Q: What does phonons alone in r²SCAN, at 300 K give for C2 Nb2 Zr1 in R-3m?
A: The electron mean free path λ at 300 K (r2SCAN) is 12.9 nm.

Task: estimate the phonons alone in r²SCAN, at 300 K result for Ir1 Sm4 Tl1 in F-43m.
Answer: electron mean free path λ at 300 K (r2SCAN) 2.0 nm

Q: What does phonons alone in r²SCAN, at 300 K give for Ho3 In2 Ni6 in Im-3m?
A: The electron mean free path λ at 300 K (r2SCAN) is 3.7 nm.

Task: estimate the phonons alone in r²SCAN, at 300 K result for Hf4BN3 in Pm-3m.
Answer: electron mean free path λ at 300 K (r2SCAN) 6.9 nm

Task: estimate the phonons alone in r²SCAN, at 300 K result for Ga9 Rh2 Sc3 in Immm.
Answer: electron mean free path λ at 300 K (r2SCAN) 7.0 nm

Task: estimate the phonons alone in r²SCAN, at 300 K result for Sm2InGe2 in P4/mbm.
Answer: electron mean free path λ at 300 K (r2SCAN) 4.6 nm

Task: estimate the phonons alone in r²SCAN, at 300 K result for As1 Ba1 Pd2 Sn1 in P21/m.
Answer: electron mean free path λ at 300 K (r2SCAN) 4.7 nm

Task: estimate the phonons alone in r²SCAN, at 300 K result for Hf2CS MAX phase in P63/mmc.
Answer: electron mean free path λ at 300 K (r2SCAN) 22.1 nm